Formula  Space group  System  Functional  Remark  Result
amorphous 3:1:1 indium-gallium-zinc oxide  -  Ga atom (bonded to 5 O; 3.78 Å from the defect) at an O vacancy holding one H (charge -1; as H on metal; the missing O was bonded to 3 In; nearest metals In at 1.8 Å, In at 2.0 Å, In at 2.5 Å, Zn at 2.6 Å and In at 3.6 Å)  r2SCAN  such values missed their lab check; a learned potential made the glass; metals trap two of the electrons, and in HSE06 such forms are almost never as stable as charge +1  ⁷¹Ga C_Q 14.9 MHz; asymmetry parameter η of the electric field gradient tensor 0.20
reaction Ir(MeCp)(chd)* + O* → Ir(cyclo[CH2CHCHCHCHCH])(MeCp)* + OH* on Ir(111) precovered with 7.4 O per nm²  -  1.61 nm² cell, chd: 1,3-cyclohexadiene  rev-vdW-DF2  this method missed its lab check on clean surfaces' barriers; an adsorbed state may be short-lived; the barrier may be too high, as the path starts above the reactants' lowest state  barrier height from the separately adsorbed reactants 0.85 eV
non-crystalline Al₂O₃ with 7.2 surface OH groups per square nanometer  -  reaction C2H2N3* + H2 → triazole + H* at a full inhibitor layer of 1,2,4-triazole (bound by triazole + OH* → C2H2N3* + H2O; 2.7 per nm²), supercell area 1.11 nm², p_gas = 10 Pa  transition-state theory on r²SCAN+rVV10  this method missed its lab check on layers' densities and losses; one patch of a glass that a learned potential made; the slab has a lower form  Arrhenius activation energy at 250 °C, relative to the adsorbed state 2.67 eV; log10(ν / s⁻¹) of the reaction out of the adsorbed state at 250 °C 11.9; lg(k/s⁻¹) for the reaction starting from the adsorbed state, 250 °C -13.8; common logarithm of the rate coefficient for the reverse process (per second) at 250 °C 6.8; Ea for desorption of the gaseous product (Arrhenius, 250 °C) 0.90 eV; log₁₀ of the Arrhenius prefactor for desorption of the gaseous reaction product, in s⁻¹, at 250 °C 18.2
YAl₃  P6₃/mmc  Y_{Al} center  RPBE + dilute-defect thermodynamics  not checked against measurements  effective energy of formation of the defect at low temperature, stoichiometric crystal 2.64 eV
beta-Si3N4  P63/m  As on Si's site, net spin 0 μB at charge +1 and 1 μB at charge 0  DD-r²SCAN  one charge is never the lowest (negative U)  ΔQ (+1/0) 2.10 amu^½ Å; largest single-atom relaxation between charge states +1 and 0 0.23 Å
Ru  P63/mmc  cleavage through a sheet of interstitial O in the (0001) plane, 3.95 O per nm² or 1 per 4 primitive cells of the plane, neutral cell, cut between atomic planes 2.13 Å apart  r²SCAN+rVV10 on r²SCAN geometries  not checked against measurements  change in relaxed work of separation per O atom (bulk-to-surface segregation energy, negative if embrittling) -4.08 eV; relaxed (W_sep − W_sep,pure)/W_sep,pure -39.5 %; energy per unit cross-sectional area to cleave into two relaxed surfaces 3.95 J m⁻²
CuCl₂ (001)  -  reaction CuI2* → Cu vacancy + CuI2(g) at a top Cu atom (originally bonded to 4 Cl), lateral cell area of 1.67 nm²  r²SCAN+rVV10  not checked against measurements; a lower magnetic state may exist  energy cost of releasing the etch product from the surface into the gas phase 3.05 eV
reaction Ga(OSiH₃)(g) + e⁻ → Ga⁺(g) + SiH₃O(g) + 2e⁻  -  -  CCSD(T)//ωB97X-D3(BJ)  not checked against measurements  0 K thermochemical threshold energy 11.09 eV